- rhombohedral Cs$_3$KAc$_4$Cl$_{16}$ [R$\bar{3}$m, no. 166]: N12 (remark: doubtful: it includes the strain energy of another functional's geometry) mixing energy relative to KAcCl$_4$ and CsAcCl$_4$ in the Fd$\bar{3}$m structure -1.452 meV/atom
- rhombohedral CsK$_3$Ac$_4$Cl$_{16}$ [R$\bar{3}$m, no. 166]: N12 (remark: doubtful: it includes the strain energy of another functional's geometry) mixing energy relative to KAcCl$_4$ and CsAcCl$_4$ in the Fd$\bar{3}$m structure -0.442 meV/atom